First-principles data

hybrid DFT (HSE06) predicts that Na4GaI5 (space group I4/m) (remark: doubtful: it includes the strain energy of another functional's geometry) has a heat of formation of -1.3 eV/atom.